Calculated properties

crystal & case & theory & remark & shortest bond length between an Zn atom of the adsorbate and an Mo atom of the surface [Å] \\
\hline
ZnEt2 adsorbed on Mo(110), with half a layer of O in threefold hollows (2×1) & coverage 0.89 × 10¹⁴ cm⁻², molecular state & rev-vdW-DF2 & at best metastable, as a reacted form is lower in r2SCAN+rVV10 & 2.73 \\